DFT results

With DFT (PBEsol), we obtain for ordered RbAuI₂.₅Cl₀.₅ (Cm, monoclinic) (remark: doubtful) a direction-averaged hole mass mh (harmonic mean) of 0.230 m₀.
Calculations on ordered BaZr₀.₅Ti₀.₅O₃ (P4/mmm, tetragonal) with DFT-LDA (remark: doubtful) yield a direction-averaged hole mass mh (harmonic mean) of 1.251 m₀.
Calculations on RbLiS (P4/nmm, tetragonal) with DFT (PBEsol) yield a direction-averaged hole mass mh (harmonic mean) of 1.047 m₀.
With DFT (PBE), we obtain for ordered MgS₀.₂Te₀.₈ (R3m, rhombohedral) a direction-averaged hole mass mh (harmonic mean) of 0.477 m₀.
With GLLB-SC, we obtain for AlIn2Ga3N6 (Cm) (+0.5% uniaxial strain along [100]) a direction-averaged hole mass mh (harmonic mean) of 0.450 m₀.
Calculations on In₅AlP₄As₂ (Cm, monoclinic) with PBE+D3(BJ) yield a direction-averaged hole mass mh (harmonic mean) of 0.112 m₀.
Calculations on thallium monochloride (Pm-3m, cubic) with DFT (PBEsol) yield a direction-averaged hole mass mh (harmonic mean) of 0.352 m₀. As measured, it has a hole mass of 0.98 m_e (CsCl structure, along perpendicular, polaron mass, X point).
Calculations on InAl₂N₃ (Cc, monoclinic) ((001) biaxial strain, ε = -2.25%) with revPBE yield a direction-averaged hole mass mh (harmonic mean) of 0.812 m₀.
With WC, we obtain for MgZn3Se4 (P3m1) a direction-averaged hole mass mh (harmonic mean) of 0.299 m₀.
Calculations on B2 thallium monobromide with DFT (PBEsol) yield a direction-averaged hole mass mh (harmonic mean) of 0.307 m₀. As measured, it has a hole mass of 0.7 m_e (cubic, polaron).
Calculations on AlB2N3 (Imm2) (+1.5% shear strain between [010] and [001]) with DFT (PBE) (remark: doubtful) yield a direction-averaged hole mass mh (harmonic mean) of 0.758 m₀.
With DFT-LDA, we obtain for BaPbO3 (Imma) (-1.5% uniaxial strain along [100]) (remark: doubtful) a direction-averaged hole mass mh (harmonic mean) of 1.536 m₀.
Calculations on θ-aluminum(III) oxide (C2/m, monoclinic) with r2SCAN meta-GGA yield a direction-averaged hole mass mh (harmonic mean) of 4.050 m₀.
Calculations on α-gallium(III) phosphate ((0001) biaxial strain, ε = +1%) with DFT (PBE) (remark: doubtful) yield a direction-averaged hole mass mh (harmonic mean) of 5.947 m₀.
With PW91, we obtain for CdSiCS (P3m1, trigonal) (uniaxially strained by -1% along [0001]) a direction-averaged hole mass mh (harmonic mean) of 0.500 m₀.
With DFT-LDA, we obtain for Mo2SSe2Te (P3m1) (+1.5% biaxial strain in the (0001) plane) (remark: doubtful: the gap is so narrow that the bands may be inverted) a direction-averaged hole mass mh (harmonic mean) of 0.857 m₀.